AlAgAuY(110) surface [F-43m], 9.5 Å film by TASK => density of states within about 0.2 eV of the Fermi level 0.402 states/eV per atom
Ni4Al [I4/m], (001) surface, 3.5 Å film by LDA => work function 4.9 eV
NiRh<sub>2</sub>MgN [P4/mmm], neutral vacancy on the Ni sublattice, 30-atom cell, from the pure elements by SOGGA11 (remark: doubtful: it includes the strain energy of another functional's geometry) => defect formation energy 1.0 eV
Sc<sub>2</sub>SrTe<sub>4</sub> [P2<sub>1</sub>/m], neutral vacancy on the Sr sublattice, 28-atom cell, from the pure elements by PET-OMat-S (machine-learned potential) => defect formation energy 4.1 eV